First-principles data

Task: estimate the DFT (PBEsol) result for diffusion of the Nb_Ta-Va_Ta complex in Ta (Im-3m) (path: the lowest for long-range travel) (remark: a rival form or path lies close; this method missed its lab check).
Answer: migration barrier at a hydrostatic volume change of -1.5% 0.732 eV, migration barrier at a hydrostatic volume change of +1.5% 0.712 eV, migration barrier at -2% biaxial strain in the (110) plane in the most favourable orientation 0.640 eV, migration barrier at +2% biaxial strain in the (110) plane in the most favourable orientation 0.579 eV, migration barrier at -1% strain under uniaxial stress along [100] in the most favourable orientation 0.725 eV and migration barrier at +1% strain under uniaxial stress along [100] in the most favourable orientation 0.720 eV

Task: estimate the DFT (r2SCAN) result for tantalum interstitial migration in 3C-SiC (path: the lowest for long-range travel, charge +4) (remark: not checked against measurements).
Answer: migration barrier at a hydrostatic volume change of -1.5% 2.385 eV, migration barrier at a hydrostatic volume change of +1.5% 2.314 eV, migration barrier at -2% biaxial strain in the (001) plane in the most favourable orientation 2.280 eV, migration barrier at +2% biaxial strain in the (001) plane in the most favourable orientation 2.134 eV, migration barrier at -1% strain under uniaxial stress along [110] in the most favourable orientation 2.303 eV and migration barrier at +1% strain under uniaxial stress along [110] in the most favourable orientation 2.281 eV

Q: What does DFT (r2SCAN) give for diffusion of the O_N-Va_N complex in BN (F-43m) (path: the lowest for long-range travel, charge +2) (remark: the pair may not be bound; a rival form or path lies close; not checked against measurements)?
A: The migration barrier at a hydrostatic volume change of -1.5% is 7.113 eV, the migration barrier at a hydrostatic volume change of +1.5% is 6.716 eV, the migration barrier at -2% biaxial strain in the (001) plane in the most favourable orientation is 6.608 eV, the migration barrier at +2% biaxial strain in the (001) plane in the most favourable orientation is 6.099 eV, the migration barrier at -1% strain under uniaxial stress along [110] in the most favourable orientation is 6.765 eV and the migration barrier at +1% strain under uniaxial stress along [110] in the most favourable orientation is 6.711 eV.

Task: estimate the DFT (r2SCAN) result for gold interstitial migration in rutile GeO2 (P4_2/mnm) (path: the lowest for long-range travel along one line, charge +3) (remark: a rival form or path lies close; not checked against measurements).
Answer: migration barrier at a hydrostatic volume change of -1.5% 1.003 eV, migration barrier at a hydrostatic volume change of +1.5% 0.874 eV, migration barrier at -2% biaxial strain in the (001) plane 1.558 eV, migration barrier at +2% biaxial strain in the (001) plane 0.167 eV, migration barrier at -1% strain under uniaxial stress along [100] in the most favourable orientation 1.097 eV and migration barrier at +1% strain under uniaxial stress along [100] in the most favourable orientation 0.897 eV

Q: What does DFT (r2SCAN) give for ruthenium interstitial migration in zinc-blende GaP (path: the lowest for long-range travel, charge 0) (remark: not checked against measurements)?
A: The migration barrier at a hydrostatic volume change of -1.5% is 0.913 eV, the migration barrier at a hydrostatic volume change of +1.5% is 0.777 eV, the migration barrier at -2% biaxial strain in the (001) plane in the most favourable orientation is 0.938 eV, the migration barrier at +2% biaxial strain in the (001) plane in the most favourable orientation is 0.730 eV, the migration barrier at -1% strain under uniaxial stress along [110] in the most favourable orientation is 0.852 eV and the migration barrier at +1% strain under uniaxial stress along [110] in the most favourable orientation is 0.798 eV.